Si(001)-(2×1):H surface (termination intact outside the sites involved), band of the umbrella of SiH3 bonded to Si (mixed with the umbrella of SiH3 bonded to Ge; one mode per cell) at the reacting site after the step Si2H6(g) → SiH3* + SiH3* (at neighbouring atoms of two dimers in one row (bare Si and bare Ge)), 2.4 nm² cell / r2SCAN+rVV10 (remark: the product may have lower forms) / harmonic normal-mode frequency 868 cm-1 / harmonic wavenumber ν̃ of the deuterated analogue (D instead of H) 643 cm-1
hydroxylated (101) face of α-cristobalite SiO2 with 4.9 OH nm⁻² present as single silanols, band of the Si-O stretch of OH bonded to Si (mixed with the motion of the slab's own bonds; bend of OH bonded to Si; one mode per cell) at the reacting site before the step O-HfCl3* + NH3 → O-HfCl2(NH2)* + HCl (earlier: HfCl4 binds at O-H and loses Cl as HCl), 1.6 nm² cell / r2SCAN+rVV10 (remark: such values missed their lab check in r2SCAN+rVV10) / harmonic normal-mode frequency 967 cm-1 / harmonic wavenumber ν̃ of the deuterated analogue (D instead of H) 944 cm-1